Crystal	Space group	Case	Method	Remark	Result
Fe8Ga	R-3	(10-10) surface	r²SCAN	-	surface energy σ 2.3 J m-2
ScGeTe3	P21/m	-	r2SCANh	-	density 5.40 g/cm3; energy relative to competing phases 90 meV atom⁻¹
4H(a)-Se$_{2}$Ta	-	(0001) surface	r2SCAN+rVV10	-	surface energy σ 0.2 J m-2
LiSbZr	#129	(111) surface	r²SCAN	-	E$_{vac}$ − E$_{F}$ 3.7 eV
SrLa2O4	Pnma	-	HSE	-	computed band gap 4.7 eV
Ruddlesden-Popper Fe$_{2}$O$_{6}$Sr$_{3}$	#139	-	HSE	-	maximum atomic magnetic moment μ$_{max}$ 3.77 μB; magnetization 0.00 T; FM stabilisation energy against the most favourable competing order -185 meV per magnetic atom
CoPt$_{2}$	#139	-	r²SCAN	-	incompressibility 239 GPa
B$_{2}$Fe$_{2}$Ta	#139	-	r²SCAN	-	incompressibility 243 GPa
LaNd3Ga4O12	Pm	-	r²SCAN	-	formation energy from the elements -2.9 eV/atom
Co$_{5}$Pt$_{7}$	#8	-	r²SCAN	-	formation energy from the elements -0.1 eV/atom
Zr8In	Cmcm	no spin	r2SCAN+rVV10	-	formation energy from the elements -0.1 eV/atom
BiIn$_{2}$Se	#123	(111) surface	r2SCAN+rVV10	-	surface energy σ 0.5 J m-2
SnTaO3	C2	interstitial P	the study of a defect (r2SCAN, against HSE06's band edges)	-	defect formation energy E$_{f}$ (E$_{F}$ at midgap, most favorable chemical potentials) 0.82 eV; midgap interstitial formation energy E$_{form}$ relative to the elemental phase -0.58 eV
LaPdSn	Pnma	(101) surface	r2SCAN+rVV10	-	surface energy σ 1.0 J m-2
(010)-oriented SmNi2Sn2 surface	P2_1/m	NM calculation	r²SCAN	-	surface energy σ 1.2 J m-2
Ca$_{11}$O$_{16}$Sr$_{4}$V	#139	(301) surface	r²SCAN	may be polar	surface energy σ 1.0 J m-2
CCu$_{8}$S$_{12}$Si$_{3}$	#1	-	B3LYP	-	net spin moment 0.0 μ_B/atom
Ca$_{3}$O$_{7}$Zr$_{2}$	#63	(001) surface	r²SCAN	-	ionization potential (IP) 6.4 eV
Cr$_{15}$O$_{88}$STa$_{16}$	#160	-	r2SCAN+rVV10	-	density 5.08 g/cm3; energy relative to competing phases 1 meV atom⁻¹; E$_{coh}$ 6.06 eV/atom
La4Sb2Te	I-42d	-	r2SCAN+rVV10	-	particle elongation (Gibbs–Wulff construction) 1; flatness of the minimum-surface-energy crystal shape 1.027; average surface energy γ$_{avg}$ of the Wulff particle 1.00 J m-2; formation energy at a particle size of 5 nm -1.173 eV/atom; ECS sphericity 0.98
Co$_{3}$HgMg$_{4}$O$_{32}$P$_{8}$Sr$_{4}$	#1	-	r2SCANh	-	computed band gap 3.5 eV
Al$_{4}$Co$_{5}$Si	#123	-	r²SCAN	the magnetic order is undecided	net spin moment 0.2 μ_B/atom
anti-Ruddlesden–Popper Bi$_{2}$Ca$_{4}$O	-	polonium-for-bismuth substitution	a hydrogen-like model (on r2SCAN's band mass)	a hydrogen-like estimate	HSE06-calculated depth ΔE of the deepest defect level from the closer of E$_{c}$ and E$_{v}$ 0.00 eV; dopant donor level below the CBM (HSE06) 0.00 eV
Ba$_{4}$LiO$_{12}$Sb$_{3}$	#229	-	r²SCAN	with most of the surface rearranged	particle elongation (Gibbs–Wulff construction) 1; flatness of the minimum-surface-energy crystal shape 1; average surface energy γ$_{avg}$ of the Wulff particle 1.11 J m-2; formation energy at a particle size of 5 nm -2.262 eV/atom; ECS sphericity 0.961
BeCu$_{2}$SiTe$_{4}$	#121	(111) surface	r2SCAN+rVV10	may be polar	surface energy σ 0.6 J m-2
Al$_{4}$Ca$_{3}$O$_{10}$Zn	#29	-	r²SCAN	-	density 3.28 g/cm3; energy relative to competing phases 9 meV atom⁻¹; E$_{coh}$ 5.93 eV/atom
AlC$_{2}$Hf$_{4}$	#63	dilute P impurity	GGA-PBEsol	-	solution energy of P on the C site -2.27 eV; heat of solution of phosphorus on the carbon sublattice at the solubility limit 0.80 eV; P_C defect relaxation volume ΔV$_{rel}$ 11.0 Å3
BIr$_{6}$Th$_{2}$	#225	(211) surface	r²SCAN	-	E$_{vac}$ − E$_{F}$ 4.1 eV
C$_{6}$NbTa$_{5}$	#12	dilute Bi impurity	r²SCAN	-	solution energy of Bi 6.34 eV; enthalpy of solution of Bi at saturation 6.34 eV; change in supercell volume due to one Bi atom 9.6 Å3
PdPt$_{6}$Sb	#225	-	r²SCAN	-	mean atomic volume 16 Å³/atom
N$_{3}$SrW	#14	-	r2SCAN+rVV10	-	formation energy from the elements -0.8 eV/atom
OSn$_{3}$Zr$_{5}$	#193	(10-11) surface	r2SCAN+rVV10	-	surface energy σ 1.8 J m-2